r2SCAN predicts that Y3Ag3Au2 [P-62m, No. 189] has a nearest-neighbour Ag–Ag distance of 2.91 Å and a shortest Y–Au distance of 2.96 Å.
r2SCAN gives HgTiMoO6 [P3, No. 143] a shortest Mo–O distance of 1.82 Å, a shortest Ti–O distance of 1.85 Å and a shortest Hg–O distance of 2.31 Å.
r2SCAN gives Os3Sn7 [Im-3m] a shortest Os–Sn distance of 2.75 Å.
r2SCAN+rVV10 gives Na2UGeTe4 [P2/m, No. 10] a shortest Ge–Te distance of 3.01 Å, a shortest U–Te distance of 3.02 Å and a shortest Na–Te distance of 3.19 Å.
r2SCAN gives LaMnC [P-1, No. 2] a shortest Mn–C distance of 1.92 Å and a shortest La–C distance of 2.67 Å.
r2SCAN predicts that Hf6NiIr5 [Immm, No. 71] has a shortest Hf–Ir distance of 2.75 Å and a shortest Hf–Ni distance of 2.77 Å.
r2SCAN+rVV10 gives NpSbSe4 [C2/m, No. 12] a shortest Sb–Se distance of 2.77 Å and a shortest Np–Se distance of 2.81 Å.
r2SCAN+rVV10 gives C24H32Cl4N8O2Pt [P-1, No. 2] a shortest Pt–Cl distance of 2.33 Å.
r2SCAN gives Mg6Ga2Al [C2/m] a shortest Mg–Al distance of 2.93 Å, a shortest Mg–Ga distance of 2.96 Å and a nearest-neighbour Mg–Mg distance of 2.96 Å.
r2SCAN predicts that Cu7Au4Ge [P-1] has a shortest Cu–Ge distance of 2.42 Å, a nearest-neighbour Cu–Cu distance of 2.50 Å and a shortest Cu–Au distance of 2.55 Å.
r2SCAN predicts that Ca2Rh6B [Fm-3m, No. 225] has a shortest Rh–B distance of 2.11 Å and a shortest Ca–Rh distance of 2.88 Å.
r2SCAN+U predicts that Sr3MnSb2O9 [P-3m1, No. 164] has a shortest Sb–O distance of 1.93 Å, a shortest Mn–O distance of 2.09 Å and a shortest Sr–O distance of 2.81 Å.
r2SCAN gives MgRh3In3 [R-3m, No. 166] a shortest Rh–In distance of 2.73 Å and a shortest Mg–Rh distance of 2.74 Å.
r2SCAN+rVV10 gives K2UNpS6 [P21/c, No. 14] a shortest U–S distance of 2.54 Å, a shortest Np–S distance of 2.65 Å and a shortest K–S distance of 3.22 Å.
r2SCAN predicts that Pu2Rh3P [R-3m, No. 166] has a shortest Rh–P distance of 2.48 Å and a nearest-neighbour Pu–Pu distance of 2.72 Å.
r2SCAN+U predicts that NiV3(PO4)4 [Pm, No. 6] has a shortest P–O distance of 1.49 Å, a shortest V–O distance of 1.90 Å and a shortest Ni–O distance of 1.93 Å.
r2SCAN gives Ca3AuSi2 [P21/c, No. 14] a shortest Au–Si distance of 2.45 Å, a nearest-neighbour Si–Si distance of 2.49 Å and a shortest Ca–Si distance of 2.93 Å.
r2SCAN+rVV10 predicts that Hg3In2Se5S [R3, No. 146] has a shortest In–S distance of 2.49 Å, a shortest Hg–Se distance of 2.57 Å and a shortest In–Se distance of 2.59 Å.
r2SCAN+rVV10 gives Y4SiBiSe2 [P2/m, No. 10] a shortest Y–Si distance of 2.87 Å, a shortest Y–Se distance of 2.91 Å and a shortest Y–Bi distance of 3.02 Å.
r2SCAN gives Sr2Si [P63/mmc, No. 194] a shortest Sr–Si distance of 3.11 Å and a nearest-neighbour Sr–Sr distance of 3.64 Å.
r2SCAN predicts that Y3CoCu [C2/m] has a nearest-neighbour Co–Co distance of 2.19 Å, a nearest-neighbour Cu–Cu distance of 2.43 Å and a shortest Y–Co distance of 2.75 Å.
r2SCAN+rVV10 gives Ba6AsS2I3 [C2/m, No. 12] a shortest Ba–S distance of 3.16 Å, a shortest Ba–As distance of 3.19 Å and a shortest Ba–I distance of 3.55 Å.
r2SCAN+rVV10 gives CsInPu2Cl8 [P2/m, No. 10] a shortest Pu–Cl distance of 2.66 Å, a shortest In–Cl distance of 3.15 Å and a shortest Cs–Cl distance of 3.35 Å.
r2SCAN+rVV10 gives CoH4C6O3 [P-1, No. 2] a shortest H–C distance of 1.08 Å, a shortest C–O distance of 1.15 Å, a nearest-neighbour C–C distance of 1.42 Å and a shortest Co–C distance of 1.75 Å.